Simulation summary

With HSE06, we obtain for hexagonal Ca-Y compound CaY3 (P-6m2) a computed VBM–CBM gap of 0.0 eV. With HSE12, we obtain for a (100) surface slab of platinum monoboride (≈8 Å thick, Pt → Pd substitution at the outermost Pt sites) a WF of 4.5 eV.